DFT results

rhombohedral FrInSe2 [R-3m]
functional: DFT (r2SCAN)
mean electron effective mass: 0.14 electron masses

HfPdGe [F-43m]
functional: DFT-PBEsol
mean electron effective mass: 0.63 electron masses

rhombohedral Li4BaSb2 [R-3m]
functional: DFT-PBEsol
mean electron effective mass: 0.37 electron masses

monoclinic InCuSnS3 [P2_1/m]
functional: DFT (r2SCAN)
mean electron effective mass: 0.64 electron masses

tetragonal NbSbP2O10 [P4mm]
functional: AK13
mean electron effective mass: 0.39 electron masses

orthorhombic Pb2SnSeTe2 [Imm2]
functional: r2SCAN+rVV10
remark: doubtful
mean electron effective mass: 0.14 electron masses

trigonal CdZn4Te5 [P3m1]
functional: DFT (LDA)
mean electron effective mass: 0.07 electron masses

tetragonal SrMg2P2 [I4/mmm]
functional: DFT (r2SCAN)
mean electron effective mass: 0.30 electron masses

tetragonal CaAg2SiTe4 [I-42m]
functional: EV93
mean electron effective mass: 0.29 electron masses

monoclinic Mg2SnGeN4 [Pc]
functional: TASK
mean electron effective mass: 0.27 electron masses

rhombohedral NaIF6 [R-3]
functional: DFT (r2SCAN)
remark: doubtful
mean electron effective mass: 2.62 electron masses

rhombohedral In2Al3As2Sb3 [R3m]
functional: DFT-PBEsol
remark: doubtful: the gap is so narrow that the bands may be inverted
mean electron effective mass: 0.03 electron masses

rhombohedral B2Al3P2As3 [R3m]
functional: DFT (LDA)
mean electron effective mass: 0.36 electron masses

triclinic Mg2Be4SeS5 [P1]
functional: DFT-PBEsol
mean electron effective mass: 0.40 electron masses

Y2InSbTe6 [Cm]
functional: HSE06+D3(BJ)
mean electron effective mass: 0.34 electron masses

rhombohedral La2FeCoO6 [R-3]
functional: DFT (r2SCAN)
mean electron effective mass: 1.04 electron masses

rhombohedral Rb2SrSe2O8 [R-3m]
functional: WC
mean electron effective mass: 0.53 electron masses

CsPbSbBr6 [P312]
functional: PBEsol+D3(BJ)
mean electron effective mass: 0.66 electron masses

ScSb3Se4Te2 [Pm]
functional: HSE06+D3(BJ)
mean electron effective mass: 0.52 electron masses

tetragonal magnesium orthogermanate (Mg2GeO4) [I-42d]
functional: DFT-PBEsol
mean electron effective mass: 0.35 electron masses

Rb2PdSeS [C2/m]
functional: SCAN+rVV10
remark: doubtful
mean electron effective mass: 0.72 electron masses

Ca4BiS2Br [I4/mmm]
functional: DFT (r2SCAN)
remark: doubtful
mean electron effective mass: 0.39 electron masses

rhombohedral AlFeB2O6 [R-3]
functional: PBEsol+SOC
remark: not the ground state; doubtful
mean electron effective mass: 6.61 electron masses

orthorhombic zinc metasilicate (ZnSiO3) [Amm2]
functional: TASK
mean electron effective mass: 0.46 electron masses